Simulation summary

1. thermal atomic layer deposition of Pt on Pt(111) from Pt(CH2CHCH2)2 and H2O2, with Pt(CH2CHCH2)2 dosed first, doses: 10 Pa for 2 s then 100 Pa for 10 s, with 5 s purges: a mean-field microkinetic model on optB88-vdW//rev-vdW-DF2 (worse than guessing on published processes) (remark: this model missed its lab check; the precursor already loosens a ligand as it lands; the model has no sink for the precursor's carbon, so any that stays limits growth; saturation is unsure, as dense layers rebuild the surface; near this end, growth that counts as self-limited may still rise with the dose) lower bound of the atomic layer deposition temperature window, scanned over 50–400 °C 300 °C